Simulation summary

DFT (r2SCAN) gives KCd2InTe4 in I-42m an electron effective mass m* of 0.13 m_0.

hybrid DFT (HSE06) predicts that monoclinic Ba1 S3 Si1 in No. 12 has an electron effective mass m* of 0.70 m_0.

DFT (r2SCAN) predicts that rhombohedral Cl1 F6 Rb1 in No. 166 (remark: doubtful) has an electron effective mass m* of 3.00 m_0.

r2SCAN+rVV10 predicts that tetragonal Ag1 Al1 Au1 Ga1 Se4 in No. 82 has an electron effective mass m* of 0.09 m_0.

DFT (LDA) predicts that rhombohedral C1 Mg1 N2 in No. 166 (at 12 gigapascals) has an electron effective mass m* of 0.91 m_0.

DFT (r2SCAN) gives trigonal Al2 In1 N1 P2 in No. 156 an electron effective mass m* of 0.13 m_0.

DFT (r2SCAN) gives tetragonal Ba2 H5 Ir1 in No. 107 an electron effective mass m* of 1.29 m_0.

DFT (LDA) predicts that orthorhombic Cs1 Ge1 Hg1 Rb1 Se4 in No. 23 has an electron effective mass m* of 0.45 m_0.

DFT (PBEsol) gives tetragonal N2 Na1 Ta1 in No. 122 an electron effective mass m* of 0.72 m_0.

hybrid DFT (HSE06) gives Ca3SnTe4 in I-42m an electron effective mass m* of 0.71 m_0.

rSCAN gives orthorhombic Ge1 S1 Se1 in No. 24 an electron effective mass m* of 0.68 m_0.

DFT (LDA) predicts that orthorhombic Ge1 Si2 Sn3 in No. 44 has an electron effective mass m* of 0.15 m_0.

DFT (r2SCAN) gives monoclinic Ga2 Li2 S2 Se1 Te1 in No. 5 an electron effective mass m* of 0.33 m_0.

DFT (PBEsol) gives monoclinic In2 S2 Se1 in No. 9 an electron effective mass m* of 0.15 m_0.

HISS predicts that tetragonal Al4 In1 P4 Sb1 in No. 82 (remark: doubtful) has an electron effective mass m* of 0.32 m_0.

mBEEF predicts that cubic Bi1 Ca1 Na1 in No. 216 has an electron effective mass m* of 0.14 m_0.